[RPBE] ordered W0.5Mo0.5Se2, isolated sheet, both in-plane lattice constants changed by +3%: E_vac − E_VBM = 5.20 eV
[r2SCAN] InS, isolated sheet, in-plane uniaxial ε = +3.2%, ⊥ shortest lattice translation: E_vac − E_VBM = 6.52 eV
[HSEsol] Bi2In3Sb2ScTe12, isolated sheet, both in-plane lattice constants changed by -1.5% (remark: doubtful): E_vac − E_VBM = 5.45 eV
[PBEsol] VSe2, sheet, +2% biaxial strain in its plane: E_vac − E_VBM = 5.60 eV
[PBE] CrOCl, sheet: E_vac − E_VBM = 5.59 eV
[PBEsol] OTl2, isolated sheet: E_vac − E_VBM = 4.86 eV
[LDA] MoSeTe, isolated sheet, both in-plane lattice constants changed by +1.2% (remark: doubtful): E_vac − E_VBM = 5.82 eV
[PBE] AuCl, isolated sheet: E_vac − E_VBM = 5.81 eV